distorted cubic TaN(100) without adsorbates, surface Ta atom (bonded to 5 N, and to Cl of the adsorbate; 0.6 Å below the adsorbate-free surface's top heavy atom; one of 5 alike) beside intact adsorbed Si2Cl6, surface coverage 0.65 nm⁻² | PBEsol ΔSCF on r2SCAN+rVV10 geometries (remark: its lab check passed, but had no case like this; the thin slab distorts; the surface is metastable, as it has a lower form; partly dissociated, with a bond stretched by over 18%; the slab is probably too thin, so it may be 0.4 eV off) | tantalum 4f7/2 core-electron binding energy shift (ΔCEBE) from the same level in the substrate: -0.08 eV